When unstrained BN (hexagonal, P63/mmc) is measured, the band gap is 5.96 eV (quasi-direct). Calculations on BN (space group Fmm2, No. 42) ((010) biaxial strain, ε = +1.5%) with HSE03 yield a computed bandgap energy of 4.33 eV.
In experiments on GeN2Zn (Pna21), the band gap is 3.4 eV (vapor-liquid-solid grown, photoluminescence). Calculations on GeN2Zn (space group R-3m, No. 166) with HSE06@PBE yield a computed bandgap energy of 1.85 eV.
As measured, Zn0.8Mg0.2O (alloy, wurtzite, P63mc) has an optical gap of 3.75 eV (film, 300 K, nominal composition, Mg fraction 0.1725 by EDX, Tauc plot of absorption). With r²SCAN, we obtain for MgO5Zn4 (space group R3m, No. 160) a computed bandgap energy of 1.44 eV.
In experiments on unstrained PtTi3 (A15, Pm-3n), the band gap is 0 eV (a metal, no gap). With LDA, we obtain for PtTi3 (space group Pm-3n, No. 223) (+1.5% [111] uniaxial strain) a computed bandgap energy of 0.00 eV.
Calculations on InN6Sc4Y (space group Cm, No. 8) with HSE06 yield a computed bandgap energy of 1.68 eV.
Calculations on In4SeS3 (space group P1) (-1.5% biaxial strain in the (001) plane) with HSE06@PBE yield a computed bandgap energy of 1.60 eV.
Calculations on HfO4Zr (space group P-4m2, No. 115) with RPBE yield a computed bandgap energy of 4.34 eV.
Calculations on a freestanding sheet of ClNZr (both in-plane lattice constants changed by -1.2%) with PBEsol yield a computed bandgap energy of 1.90 eV.
Calculations on FeGaInO4 (space group R3m, No. 160) with HSE06 (remark: not the ground state) yield a computed bandgap energy of 0.00 eV.
Calculations on Mo3NbS8 (space group Pmm2, No. 25) ([100], [001] shear strain component = +3%) with PBE+D3(BJ) yield a computed bandgap energy of 0.00 eV.
With AM05, we obtain for a freestanding sheet of Cl4F2Zr3 a computed bandgap energy of 1.12 eV.
Calculations on FePdAs2Se2 (space group P21) (at 7.5 GPa) with PBE0 yield a computed bandgap energy of 1.74 eV.
With HSE06@PBE, we obtain for O6PbSn2Sr (space group I-42m, No. 121) a computed bandgap energy of 2.42 eV.
With PBE, we obtain for CsCl-type CoSi a computed bandgap energy of 0.00 eV.
Calculations on ISbZn2 (space group P3m1, No. 156) with r²SCAN+D3(BJ) yield a computed bandgap energy of 0.00 eV.
Calculations on BGaP2 (space group P3m1, No. 156) with HSE06@PBE yield a computed bandgap energy of 1.02 eV.